Simulation summary

Ge at the Al position (Ge_Al) in Al2SiTe (No. 122) (1 in 16) was studied in DFT (LDA) (remark: doubtful), where its net spin moment of the cell equals 0.000 μB and its largest spin moment on one atom equals 0.000 μB.

Within r²SCAN+rVV10, Bi at the Cu position (Bi_Cu) in triclinic CuWO4 (1 in 4) (remark: not the ground state) is found to have a net spin moment of the cell of 2 μB and a largest spin moment on one atom of 0.532 μB.

H at the O position (H_O) (site 1 of 2) in MgMn2SnO6 (No. 146) (1 in 24) was studied in r²SCAN+rVV10, where its net spin moment of the cell equals 33 μB and its largest spin moment on one atom equals 4.241 μB.

A neutral Ta vacancy defect (v_Ta) in ScTaO4 (No. 10) (24-atom cell) was studied in PBEsol+SOC (remark: doubtful: the cell, or its vacuum, may be too small for this result), where its net spin moment of the cell equals 2.999 μB, its largest spin moment on one atom equals 0.765 μB and its largest orbital moment on one atom, in size equals 0.002 μB.

Ir substituting for Ta (site 1 of 2) in YLuTa2O8 (C2) (1 in 4) was studied in vdW-DF-C09, where its net spin moment of the cell equals 2 μB and its largest spin moment on one atom equals 1.028 μB.

Within vdW-DF-cx, Cl at the O position (Cl_O) (next to 1 Ge and 1 Si) in GeSiN2O (No. 7) (1 in 8) is found to have a net spin moment of the cell of 1 μB and a largest spin moment on one atom of 0.418 μB.

W at the La position (W_La) in MgLa2GeO6 (No. 148) (1 in 6) was studied in PBEsol+SOC, where its net spin moment of the cell equals 2.92 μB, its largest spin moment on one atom equals 2.036 μB and its largest orbital moment on one atom, in size equals 0.250 μB.

C at the N position (C_N) (site 2 of 6) in ScAl2N3 (No. 8) (5.56% C) was studied in SCAN, where its net spin moment of the cell equals 1 μB and its largest spin moment on one atom equals 0.323 μB.